Calculations on Pb5SnS6(010) in C2/m, no. 12 (t_film = 6.2 Å) with DFT-LDA (remark: doubtful: it includes the strain energy of another functional's geometry) yield a surface energy σ of 0.70 J m-2.

With r²SCAN, we obtain for a Ge dopant on a P site in HfP2S6 in Fdd2, no. 43 (substitution level 1/8) a calculated maximum gap around the Fermi energy of 2.491 eV and a calculated HOMO-LUMO gap of 0.000 eV.

Calculations on Ti2MoAu(110) in Fm-3m, no. 225 (t_film = 4.5 Å) with PET-OMAD-S (machine-learned potential) yield a surface energy σ of 1.89 J m-2.

Calculations on a 2D sheet of In2Ga4Te3S3 with HSEsol (remark: doubtful) yield an E_vac − E_CBM of 3.96 eV.

Calculations on PbAl2SnO6 in Amm2 with GGA-PBEsol yield a Debye temperature ΘD from the average sound velocity of 360.6 K and a directionally averaged hole effective mass (harmonic mean) of 1.282 m_0.

With OFR2, we obtain for a neutral Al-site vacancy (site 1 of 2) in ordered Sc0.25Al0.75N in Amm2, no. 38 (periodic cell with 64 atoms) a total spin magnetic moment of the cell of 3 Bohr magnetons and a maximum local spin moment of 0.561 Bohr magnetons.

With HSE, we obtain for YMoN3(010) in Pmc2_1, no. 26 (t_film = 11.8 Å) a nearest-neighbor distance averaged over all atoms of 1.917 angstrom, a vertical distance between the film's topmost and bottommost nuclei of 10.34 angstrom and a smallest interatomic separation of 1.765 angstrom.

With HSE, we obtain for a neutral Sc interstitial in Sc3Ag3InSe8 in R-3m (30-atom cell, from the pure elements) (remark: doubtful: it includes the strain energy of another functional's geometry) a ΔEf of -5.13 eV.

With rev-vdW-DF2, we obtain for ZrSnPt2S8 in P-3m1, no. 164 a calculated maximum gap around the Fermi energy of 0.450 eV and a calculated HOMO-LUMO gap of 0.450 eV.

With HSE, we obtain for CaNi2Pd2Ga6 in Amm2 a calculated VBM–CBM gap of 0.00 eV.

With HISS, we obtain for Ga4BAs3Sb2(11-20) in R3m, no. 160 (t_film = 6.0 Å) an ionisation energy of 5.44 eV.

Calculations on Ba2AgSi(11-20) in R3m, no. 160 (t_film = 4.6 Å) with r2SCAN+SOC yield a calculated VBM–CBM gap of 0.00 eV.

With PBEsol+DMFT, we obtain for Ta4Co7IrAl4 in Fd-3m, no. 227 (long dopant–dopant distance) a largest persistent d-electron local moment in the paramagnet of 0.582 Bohr magnetons and a largest instantaneous d-electron local moment of 1.472 Bohr magnetons.

With r2SCAN+SOC, we obtain for a neutral H interstitial in Nb2WMoSi8 in Cmm2, no. 35 (periodic cell with 36 atoms) a density of electronic states g(E) within roughly 0.4 eV on either side of the Fermi level of 0.239 states/eV per atom.

With r²SCAN, we obtain for SrRhAs(001) in P2_13, no. 198 (t_film = 6.5 Å) a vacuum work function of 3.27 eV.

With r2SCAN+SOC, we obtain for the (10-10) surface of CaCu2Ge in P63/mmc (3.6 Å film) a vacuum work function of 3.28 eV.